{"compound": "orthorhombic Hf1 O4 Sn1", "space_group": "Cmmm, no. 65", "method": "PW91", "harmonic average of the effective mass of holes over crystal directions [m₀]": 1.753}
{"compound": "orthorhombic Hg1 O8 V3 Y1", "space_group": "Cmc21, no. 36", "method": "r²SCAN", "maximum atom-resolved spin moment [Bohr magnetons]": 1.750}
{"compound": "trigonal Bi2 Ge1 Sb2 Te7", "space_group": "P-3m1, no. 164", "system": "+3% biaxial strain in (0001), no Poisson relaxation", "method": "rev-vdW-DF2", "avg. in-plane stress (+ = tension) [GPa]": 2.380}
{"compound": "SnSi7C8", "space_group": "P3m1", "method": "SevenNet-0 (machine-learned potential)", "volume per atom [Å³/atom]": 11.2}
{"compound": "S1 Te1 V1", "system": "ultrathin sheet", "method": "GGA-PBEsol", "remark": "doubtful", "separation of the outermost nuclei along the surface normal [Å]": 3.184, "cell length a [Å]": 3.337, "mean bond length between the V site and its 3 nearest neighbours [Å]": 2.328}
{"compound": "cubic Cd1 Cu1", "space_group": "Fd-3m, no. 227", "method": "GGA-PBE", "lowest zone-center optical phonon frequency (negative if imaginary) [1/cm]": 131.2}
{"compound": "Ga3BAs4", "space_group": "P-43m", "method": "PBE+D3", "harmonic average of the effective mass of holes over crystal directions [m₀]": 0.099}
{"compound": "monoclinic Ge2 Sc2 Te5", "space_group": "Cm, no. 8", "method": "PET-OMat-S (machine-learned potential)", "volume per atom [Å³/atom]": 29.5}
{"compound": "2H-SiGe", "system": "under biaxial strain of +2.4% in the (10-10) plane", "method": "Tersoff (force field)", "volume per atom [Å³/atom]": 22.0}
{"compound": "tetragonal Ag2 Si2 Sr1", "space_group": "I4/mmm, no. 139", "system": "under 1 GPa pressure", "method": "GGA-PBE", "density of states within about 0.2 eV of the Fermi energy [states/eV per atom]": 0.294}
{"compound": "orthorhombic C2 Hf1 Ti1", "space_group": "Pmmn, no. 59", "method": "GGA-PBEsol", "mass density [g/cc]": 9.357, "average nearest-neighbor distance [Å]": 2.194, "cell length a [Å]": 3.153, "cell length b [Å]": 4.476, "lattice parameter c [Å]": 6.296, "mean bond length between the C site and its 9 nearest neighbours [Å]": 2.518}
{"compound": "hexagonal Si2 Ti1 W1", "space_group": "P-6m2, no. 187", "method": "PW91", "volume per atom [Å³/atom]": 15.1}